{"formula": "B2 HgCa", "xc": "PBE+D3", "remark": "doubtful", "D(E) averaged from about 0.2 eV below to about 0.2 eV above EF [states/eV per atom]": 0.641, "average vF [10⁵ m/s]": 7.094}
{"formula": "GaIn₂Lu", "sg": "P4/mmm, #123", "xc": "WC", "D(E) averaged from about 0.2 eV below to about 0.2 eV above EF [states/eV per atom]": 0.400, "average vF [10⁵ m/s]": 7.395}
{"formula": "MnFeCo2", "sg": "P4/mmm", "xc": "SCAN", "D(E) averaged from about 0.2 eV below to about 0.2 eV above EF [states/eV per atom]": 0.394, "average vF [10⁵ m/s]": 3.970, "degree of spin polarisation around EF [%]": 51.17, "largest atomic spin magnetic moment [μB]": 3.265}
{"formula": "NbCrO₄", "sg": "I4̄m2, #119", "case": "+3% biaxial strain parallel to (001), zero out-of-plane strain", "xc": "DFT (PBEsol)", "D(E) averaged from about 0.2 eV below to about 0.2 eV above EF [states/eV per atom]": 0.103, "degree of spin polarisation around EF [%]": 72.80, "largest atomic spin magnetic moment [μB]": 2.383, "elastic strain energy [meV atom⁻¹]": 29.62, "mean in-plane stress (negative in compression) [GPa]": 12.73}
{"formula": "Ni₃Co₃FeMn", "sg": "R3̄m, #166", "case": "+1.6% equibiaxial strain in (0001)", "xc": "DFT (PBE)", "D(E) averaged from about 0.2 eV below to about 0.2 eV above EF [states/eV per atom]": 1.163, "degree of spin polarisation around EF [%]": -19.85, "largest atomic spin magnetic moment [μB]": 2.783}
{"formula": "Mo₂W₃N₅", "sg": "P6̄m2, #187", "case": "+1.6% axial strain in the [112̄0] direction", "xc": "DFT (LDA)", "D(E) averaged from about 0.2 eV below to about 0.2 eV above EF [states/eV per atom]": 0.556}
{"formula": "NbTa₂N₃", "sg": "P6̄, #174", "xc": "LAK", "D(E) averaged from about 0.2 eV below to about 0.2 eV above EF [states/eV per atom]": 0.090}
{"formula": "Ga4PbSi", "sg": "R3m", "xc": "DFT (PBEsol)", "D(E) averaged from about 0.2 eV below to about 0.2 eV above EF [states/eV per atom]": 0.426}
{"formula": "CuCoAl₂", "sg": "P4/mmm, #123", "xc": "DFT (LDA)", "D(E) averaged from about 0.2 eV below to about 0.2 eV above EF [states/eV per atom]": 0.481, "average vF [10⁵ m/s]": 4.462}
{"formula": "α-Ti", "sg": "P6₃/mmc, #194", "xc": "DFT (r2SCAN)", "D(E) averaged from about 0.2 eV below to about 0.2 eV above EF [states/eV per atom]": 0.902, "average vF [10⁵ m/s]": 3.161}
{"formula": "Ni₅PtFe₂", "sg": "Cmmm, #65", "xc": "DFT (r2SCAN)", "D(E) averaged from about 0.2 eV below to about 0.2 eV above EF [states/eV per atom]": 0.599, "degree of spin polarisation around EF [%]": -53.46, "largest atomic spin magnetic moment [μB]": 3.216}
{"formula": "NiPd₂PtSi₄", "sg": "Pm, #6", "case": "+2% axial strain in the [100] direction", "xc": "DFT (PBEsol)", "D(E) averaged from about 0.2 eV below to about 0.2 eV above EF [states/eV per atom]": 0.290, "elastic strain energy [meV atom⁻¹]": 2.962, "uniaxial tensile stress (negative in compression) [GPa]": 2.938}
{"formula": "WC-type NbN", "case": "pressure: 8 GPa", "xc": "DFT (PBE)", "D(E) averaged from about 0.2 eV below to about 0.2 eV above EF [states/eV per atom]": 0.113}
{"formula": "1T-PtSe2", "sg": "P-3m1", "case": "+0.8% biaxial strain in the (0001) plane", "xc": "DFT (LDA)", "D(E) averaged from about 0.2 eV below to about 0.2 eV above EF [states/eV per atom]": 0.251, "average vF [10⁵ m/s]": 4.868}
{"formula": "La2VMoN4", "sg": "P-6m2", "xc": "DFT (PBEsol)", "D(E) averaged from about 0.2 eV below to about 0.2 eV above EF [states/eV per atom]": 0.365}
{"formula": "Pb₂Pd", "sg": "I4/mcm, #140", "xc": "DFT (LDA)", "D(E) averaged from about 0.2 eV below to about 0.2 eV above EF [states/eV per atom]": 0.503}
{"formula": "Mo2Ti2CN", "sg": "Pm", "xc": "MS2", "D(E) averaged from about 0.2 eV below to about 0.2 eV above EF [states/eV per atom]": 0.556}
{"formula": "RuCoNiSi6", "sg": "I4mm", "case": "at 3 GPa", "xc": "rVV10", "D(E) averaged from about 0.2 eV below to about 0.2 eV above EF [states/eV per atom]": 0.376}
{"formula": "FeMnCr₄B₄", "sg": "P4/m, #83", "case": "in the unit cell of Mo₄MnFeB₄", "xc": "DFT (PBEsol)", "D(E) averaged from about 0.2 eV below to about 0.2 eV above EF [states/eV per atom]": 0.843, "degree of spin polarisation around EF [%]": 13.93, "largest atomic spin magnetic moment [μB]": 1.977}
{"formula": "Nb₃Hf₂", "sg": "Fmmm, #69", "xc": "MS2", "D(E) averaged from about 0.2 eV below to about 0.2 eV above EF [states/eV per atom]": 1.571}
{"formula": "Pb₂SiC", "sg": "Cm, #8", "xc": "WC", "D(E) averaged from about 0.2 eV below to about 0.2 eV above EF [states/eV per atom]": 0.364}
{"formula": "WPt", "sg": "P4/mmm", "case": "-4.5% uniaxial strain along [110], other dimensions held", "xc": "revPBE+SOC", "D(E) averaged from about 0.2 eV below to about 0.2 eV above EF [states/eV per atom]": 0.645, "average vF [10⁵ m/s]": 4.721}
{"formula": "Zn3PSb", "sg": "Pmm2", "case": "+2.4% biaxial strain in the (001) plane, other dimensions held", "xc": "DFT (LDA)", "D(E) averaged from about 0.2 eV below to about 0.2 eV above EF [states/eV per atom]": 0.170, "mean in-plane stress (negative in compression) [GPa]": 3.352}
{"formula": "MoN", "sg": "P63/mmc", "xc": "DFT (PBEsol)", "D(E) averaged from about 0.2 eV below to about 0.2 eV above EF [states/eV per atom]": 0.382, "E − E(P63mc) [meV atom⁻¹]": 10.58}